First-principles data

Within r²SCAN-D4//ωB97X-D3(BJ), gaseous Hf(MeCp)(NMe2) (name: (dimethylamido)(methylcyclopentadienyl)hafnium) (remark: a ground state's spin is unsure) is found to have a S–T gap E<sub>triplet</sub> − E<sub>singlet</sub> (without ZPVE) of -0.02 eV.